DFT results

## loss of one Br atom from adsorbed SiBr3I to the surface, forming SiBr2I* and Br*, on Si-terminated Mo3Si(110)
RPBE//rev-vdW-DF2 results
remark: DFT didn't follow the whole path; the reactant is unbound in this method, so this means little
reaction barrier measured from the adsorbed reactant: 0.08 eV

## aqueous reaction with reactants NH2OH and Si(OH)2(GeH3)2 and products Si(OH)2(GeH3)(ONH2) and GeH4, undissociated molecules at 1 mol/L in pure water, no explicit solvent
ωB97M-V/SMD//B3LYP-D4 results
remark: checked against only a few measurements
ΔG_rxn at 25 °C: -97.1 kJ mol⁻¹
electronic energy of reaction: -93.6 kJ mol⁻¹

## α-quartz SiO2 in P3221, P on Si's site next to P on Si's site, charge +1, spin 1/2, about C1 symmetry, nucleus: O with 1 P at 1.55 Å and 1 Si at 1.67 Å, 4.24 Å from the atom with the most spin
HSE06 results
remark: this charge is never the stable one
¹⁷O HFC principal value Aii (lowest in magnitude): -2.72 MHz
¹⁷O A-tensor eigenvalue of intermediate magnitude: -2.88 MHz
¹⁷O principal hyperfine coupling constant (largest in magnitude): -11.9 MHz
A_iso^core(¹⁷O): 2.29 MHz

## aqueous Ge–N bond cleavage by HF and H3O⁺ in the Ge(OH)3-NH2 cluster model of an oxidized germanium nitride surface, 3 further explicit waters, etchant at 1 mol/L, its parts already together, associative path
B3LYP-D4/C-PCM results
remark: this method missed its lab check
Gibbs free energy rise ΔG (25 °C, between the two barrier-defining points of ωB97M-V): 54.0 kJ mol⁻¹

## single In adatom on a free-standing pristine 1T-SnS2 monolayer
RPBE on r2SCAN+rVV10 geometries results
remark: not checked against measurements; may not be converged
activation energy for penetration of the sheet from the site where it lands: 3.19 eV
trans-sheet penetration energy barrier measured from the deepest adsorption or binding site: 3.15 eV

## NiSi2, A-type step on the (111) surface, fluorite structure, unreconstructed, terrace ending in a whole Si-Ni-Si layer, one layer high, from the vicinal (223) surface with terraces 15.4 Å wide, third lowest-energy edge termination in PBEsol at midway chemical potentials, whose least coordinated atom is Ni with 4 neighbours, with 1 fewer Si atom per period than the crystal and its terraces would have
RPBE on rescaled PBEsol geometries results
remark: rough, as it depends on the slab's thickness; such dipoles came out smaller than the few measured ones
step-induced dipole moment μ per edge repeat (μ > 0 lowers the work function): 0.133 D

## aqueous cleavage of the Si-H bond of Si(BH3⁻)(SiH3)(OH)-H (a cluster model of silicon with boron) by HF, 3 further explicit waters, etchant at 1 mol/L, associative path
ωB97M-V/SMD//B3LYP-D4 results
remark: this method missed its lab check
complexation free energy at 25 °C (reactant complex minus separated reactants): 21.8 kJ mol⁻¹
first transition-state free energy with respect to infinitely separated reactants (silicon–fluorine bond formation and hydrogen transfer, 25 °C): 89.8 kJ mol⁻¹
ΔGIM relative to the sum of the isolated reactants (adduct intermediate, T = 25 °C): 85.8 kJ mol⁻¹
relative Gibbs free energy of transition state 2 at 25 °C (Si–H bond cleavage plus 3 H transfers, separated reactants = 0): 109.4 kJ mol⁻¹
product-complex free energy at 25 °C, referenced to the free reactants: -81.0 kJ mol⁻¹

## wurtzite-structure AlN with 4.17% of its cation sites occupied by In, stress-free, one quasi-random Al46In2N48 cell
LDA results
√(C33^D/ρ): 10.54 km s⁻¹

## step in which adsorbed CH2CC and adsorbed O react to give adsorbed CHCC and adsorbed OH on W(110)
optB88-vdW//rev-vdW-DF2 results
remark: not checked against measurements
reaction energy E_rxn, non-interacting separate adsorbates: 1.09 eV

## AlH2F adsorbed on the (110) facet of Al3Ti with Al as the terminating layer
detailed balance with unit sticking on RPBE//rev-vdW-DF2 results
remark: the same calculation in rev-vdW-DF2 missed its lab check on binding energies
base-10 logarithm of the desorption rate constant in s⁻¹ at 200 °C: 3.0
base-10 logarithm of the desorption rate constant in s⁻¹ at 300 °C: 5.4
base-10 logarithm of the desorption rate constant in s⁻¹ at 400 °C: 7.1

## amorphous In-Ga-Zn oxide (In:Ga:Zn = 10:1:1), O atom (bonded to 3 In; 2.93 Å from the defect) at an O vacancy holding one H (charge +1; as H on metal; the missing O was bonded to 3 In; nearest metals In at 1.8 Å, In at 2.2 Å, In at 2.3 Å, In at 3.2 Å and In at 3.6 Å)
r²SCAN results
remark: not checked against measurements; a learned potential made the glass; without the cell's charged background, about 0.2 eV higher per unit of positive charge; with the core hole its sign may differ
ΔEB(O 1s, initial state) with respect to the pristine-film O average: 0.35 eV
initial-state contribution to the O 1s binding energy shift, referenced to the same atom with no defect present: 0.35 eV

## clean Ta-terminated θ-TaN(0001) surface with an adsorbed Au_6 cluster, lowest heaped or upright form
PBEsol results
smallest Au-Au separation within the cluster: 2.71 angstrom
minimum distance to surface Ta atoms: 2.69 angstrom
sum of the Bader charges of the cluster atoms: -3.08 e
ms of the cluster (Hirshfeld, net): 0.0 μ_B
E_adh (vs. isolated cluster at its as-adsorbed geometry, positive if bound): 15.97 eV

## oxygen interstitial near the heterointerface of an amorphous Al2O3 film on amorphous InGa3Zn2O8, 2.9 Å into the amorphous Al2O3 from interface 2, bonded to 4 Al at charge +2, bonded to 3 Al at charge -2
HISS results
remark: one site in one model; a metastable level in HSE06; the same calculation in HSE06 missed its lab check
thermodynamic charge-state transition energy (0/-1) measured from the valence band top of amorphous InGa3Zn2O8: 2.73 eV
thermodynamic charge-state transition energy (-1/-2) measured from the valence band top of amorphous InGa3Zn2O8: 2.28 eV

## tetragonal perovskite TiPbO3, Ru at the Pb position (RuPb), in the growth that favours it most, with chemical potentials relative to the elements of 0 eV for Ru and -0.9 eV for Pb
r2SCAN with HSE06 band edges results
remark: not checked against measurements
E_f(q = -2, EF = E_VBM): 6.14 eV
defect formation energy at mid-gap: 2.19 eV

## SiO2/4H-SiC structure (polar faces) after nitridation, C atom (bonded to 3 Si at 1.98 to 2.00 Å; 0.0 Å from the defect's centre; 0.4 Å into the amorphous SiO2 from the interface at the Si face (0001) of 4H-SiC) at a C dangling bond (backed by three Si, a C adatom over a second-layer C) (charge 0; spin moment 1 μB; 0.4 Å into the amorphous SiO2 from the interface at the Si face (0001) of 4H-SiC) in a stack
r2SCAN ΔSCF on HSE06 geometries results
remark: atoms' shifts narrowly missed their lab check; one small model of the interface; the mean of any spin-split line; includes this model's interface dipole
ΔEB(C 1s) relative to the mean EB inside the 4H-SiC without the defect: 0.43 eV

## clean amorphous InGaZnO4, intact adsorbed H2O, coverage 0.86 per nm²
r2SCAN on r2SCAN+rVV10 geometries results
remark: one small patch, and a learned potential made the glass; at best metastable, as a reacted form is lower
vacuum-level shift upon adsorption (vs. the adsorbate-free surface): -0.62 eV